Computed values

| Formula | Symmetry | Case | Functional | Remark | Result |
|---|---|---|---|---|---|
| a free-standing (111) film of 5 cation layers cut from polar orthorhombic (Pca21) ZrO2 | - | polar axis c, with 1 H2O taken up on each face per 46 Å² cell | LDA on r2SCAN+rVV10 geometries | not checked against measurements; it may have no barrier to the lower form; sensitive to the arrangement of H; only metastable | vacuum level difference between the polar faces (positive minus negative) -1.44 eV |
| AlN | - | Ge_N, charge +2, spin 3/2, about C3v symmetry, nucleus: Al with 4 N at 1.85 to 1.94 Å and 1 Al at 2.61 Å, 4.63 Å from the atom with the most spin, mean of 3 alike | DD-PBE0 on HSE06 geometries | the sign means little, as η is near 1 | ²⁷Al CQ -7.88 MHz |
| amorphous TiO2 with 4.1 OH per nm² | - | reaction [C6H5N]H* + Hf(NMe2)4 → [C6H5N]Hf(NMe2)3* + HNMe2 (Hf(NMe2)4 = tetrakis(dimethylamido)hafnium) at a full inhibitor layer of aniline (bound by aniline + OH* → C6H6N* + H2O; 2.7 per nm²), 1.46 nm² cell | optB88-vdW//r2SCAN+rVV10 | not checked against measurements; one patch of a glass that a learned potential made | apparent activation energy relative to the separated reactants -0.75 eV; reaction barrier from the adsorbed state 1.74 eV; reaction energy to the adsorbed products, relative to the separated reactants -1.80 eV; reaction energy between isolated reactants and isolated products -1.05 eV |
| amorphous GaF3 | - | reaction Ga* + 3 F* + Hhfac(g) → Ga vacancy + GaF2(hfac)(g) + HF(g) at a top Ga atom (originally bonded to 5 F), 1.39 nm² cell | rev-vdW-DF2//r2SCAN+rVV10 | r2SCAN+rVV10 missed its lab check on which materials etch; one site of one small amorphous model | overall reaction energy per atom removed 1.77 eV |
| Rh_i in a-SiCN:H ([H] = 39 at.%) | - | mean over cells' lowest sites | r2SCAN+rVV10 on r2SCAN geometries | not checked against measurements; the glass is a bond-switching model; inside a band | (+2/+3) defect level above the top of the valence band -0.61 eV; (+1/+2) defect level above the top of the valence band -0.49 eV |
| polar orthorhombic (Pca21) ZrO2 with Ti on 6.25% of the cation sites | - | (111) film at +2% biaxial strain, one quasi-random Zr30Ti2O64 cell, uniform polarization reversal through the tetragonal structure | HSE06 on r2SCAN+rVV10 geometries | not checked against measurements | polarisation switching barrier 32.4 meV per formula unit |
| O vacancy near the amorphous Al2O3/amorphous InGaZn4O7 interface | - | 6.4 Å into the amorphous InGaZn4O7 from interface 1 | HSE06 | one site in one model; shallow levels aren't counted; a lower structure may be missing | thermodynamically stable charge state with EF at the valence band maximum of amorphous InGaZn4O7 2 e; equilibrium charge state at EF = EC in a-InGaZn4O7 0.00 e |
| 3C-SiC | - | Mn_Si, charge +1, 2 unpaired electrons, no free-carrier scattering, 1e20 defects/cm³, 300 K, relaxation-time approximation | r2SCAN + T-matrix and Boltzmann transport | this method missed its lab check on dopants that give free carriers; the defect's scattering is probably a little low; leaves out scattering by the defect's spin or reorientation; may not be converged in the phonon mesh | phonon frequency f_50 at 50% of the accumulated κph 3.0 THz; phonon mean free path at 50% cumulative thermal conductivity 1100 nm |
| D022 Al3Ta | - | - | r2SCAN + Boltzmann transport with electron-phonon scattering | this method missed its lab check on Hall coefficients for a constant mean free path; the functionals disagree on the Hall coefficient's sign | normal Hall coefficient at 295 K (low field along a, negative for n-type conduction) -43.1 ×10⁻¹⁰ m³/C; RH (ordinary, B → 0, B ∥ c, T = 295 K, negative if electron-like) 85.2 ×10⁻¹⁰ m³/C; directionally averaged low-field Hall coefficient R0 at T = 295 K -0.358 ×10⁻¹⁰ m³/C |
| Zn/Si co-substituted wurtzite GaN with cation-site fractions of 16.7% Zn and 16.7% Si | - | (0001) film at 0% biaxial strain, one quasi-random Ga32Zn8Si8N48 cell | LDA | not checked against measurements | longitudinal sound velocity v33^D 8.34 km s⁻¹ |
| SiH2Cl2 adsorbed on Mo(110), with half a layer of O in threefold hollows (2×1) | - | coverage 0.89 per nm², intact | r2SCAN+rVV10 | at best metastable, as a reacted form is lower in r2SCAN+rVV10 | deformation energy of the substrate 0.01 eV; adsorbate contribution to the deformation energy 0.01 eV; E_int between the deformed adsorbate and surface -0.59 eV; nonlocal dispersion component of E_ads -0.38 eV; ΔZPVE upon adsorption 0.01 eV; highest harmonic ν̃ of the adsorbate 2310 cm⁻¹ |
| H_i defect in amorphous In-Ga-Zn oxide, cation ratio In:Ga:Zn = 10:1:1 | - | 177-atom sample no. 2 | HSE06 | a learned potential made the glass; the activation energy is too high, to judge by measurements | long-range Em from the lowest-energy site in the +1 charge state 1.72 eV |
| Cu | Fm-3m | V_Cu | LAK + defect scattering theory | - | specific residual resistivity (dilute limit) 1.74 μΩ cm per at.% |
| a free-standing (111) film of 5 cation layers cut from monoclinic (P21/c) Hf0.5Zr0.5O2 | - | Hf and Zr in alternate planes, with 1 × (O replaced by 2 F) on each face per 49 Å² cell | r2SCAN+rVV10 | not checked against measurements | effective co-ordination number of cation layer 1, counting inwards from the face whose vacuum level is higher 5.8; effective co-ordination number of cation layer 2, counting inwards from the face whose vacuum level is higher 6.7; effective co-ordination number of cation layer 3, counting inwards from the face whose vacuum level is higher 6.7; effective co-ordination number of cation layer 4, counting inwards from the face whose vacuum level is higher 6.7; effective co-ordination number of cation layer 5, counting inwards from the face whose vacuum level is higher 5.8 |
| monoclinic HfO2 | P21/c | interstitial Ar (Ar_i) diffusion, path: the lowest for long-range travel within one plane, charge 0 | PBEsol | not checked against measurements | lowest principal component of the activation elastic dipole tensor, transition state minus the orientation average of the ground state (positive if the crystal expands) -1.9 eV; intermediate principal value of the saddle-point elastic dipole tensor relative to the orientation-averaged ground state (positive = expansive) 13.5 eV; max. principal value of the migration dipole tensor, transition state minus orientational average of the ground state (> 0 for expansion) 25.6 eV |
| zinc-blende GaAs | F-43m | Si on As's site, charge -1, no free-carrier scattering, 1e20 defects/cm³ | r2SCAN + T-matrix and Boltzmann transport | this method missed its lab check on dopants that give free carriers; the defect's scattering is probably a little low | κL reduction at 300 K 15 %; thermal resistivity increment ΔW (300 K) 4.1 m K/kW |
| reaction CHFI(g) + e⁻ → CHI⁺(g) + F(g) + 2e⁻ | - | - | B2GP-PLYP-D3(BJ)//ωB97X-D3(BJ) | not checked against measurements | 0 K thermochemical limit for the reaction 13.31 eV |
| Ru | P63/mmc | freestanding 1.49 nm thick membrane with (0001) surface orientation, made, 7 atomic layers | r²SCAN | - | relaxed interlayer spacing d_1,2 (layers numbered from the top) 2.048 Å; relaxed interlayer spacing d_2,3 (layers numbered from the top) 2.138 Å; relaxed interlayer spacing d_3,4 (layers numbered from the top) 2.142 Å |
| polar orthorhombic (Pca21) ZrO2 with Gd on 12.5% of the cation sites and compensating vacancies on 3.12% of the O sites | - | (111) film at +2% biaxial strain, one quasi-random Zr28Gd4O62 cell, single domain, axis 1 the long one and 3 along the polarization as counted from fluorite | r²SCAN | not checked against measurements; the polar phase is strongly distorted; a more distorted form of the stress-free polar phase is lower; functionals disagree widely | piezoelectric modulus e33 -0.94 C/m2 |
| (0001) surface of β-Si3N4 terminated by OH (6.0 nm⁻²) and NH (6.0 nm⁻²) | - | etch step (*N)2(*NH)Si(OH) + HF(g) → (*N)2SiF(OH)···*NH2 (HF adding across the Si-N back bond (to *NH)), 1.50 nm² cell | HSE06-D3(BJ)//r2SCAN+rVV10 with a CCSD(T) cluster correction | r2SCAN+rVV10 missed its lab check on barriers; the surface is metastable, as it has a lower form | activation energy Ea with respect to the adsorbed reactant state 1.23 eV; ETS (relative to separated reactants) 0.77 eV; reverse energy barrier ΔE‡ relative to an intermediate 0.18 eV |
| InAs | - | Fe_In, neutral, 5 unpaired electrons | r²SCAN | - | Fe–As distance to the 4 nearest As neighbors 2.46 Å |
| gas-phase DEA reaction POCl3 + e⁻ → PCl3 + O⁻ | - | - | ωB97M-V//ωB97X-D3(BJ) | not checked against measurements | 0 K thermochemical limit for the reaction 3.70 eV |
| a parallel bilayer of WSe2 sliding from AbA BcB to AbA CaC stacking | - | under a vertical pressure of 2 GPa, sites lettered from the bottom, anions in capitals | LDA | not checked against measurements | monolayer (1L) 2D stiffness C11 133.7 N/m; monolayer (1L) 2D stiffness C12 23.4 N/m |
| gaseous [NbH5]2 | - | - | PBE0-D3(BJ) | - | μ 3.01 D; highest occupied molecular orbital (HOMO) energy -7.58 eV; calculated frontier orbital energy gap 4.56 eV; vibrational zero-point energy 190.2 kJ mol⁻¹; standard absolute molar entropy, 298 K 338 J/(mol K); calculated harmonic wavenumber of the strongest IR absorption band 1673 cm⁻¹ |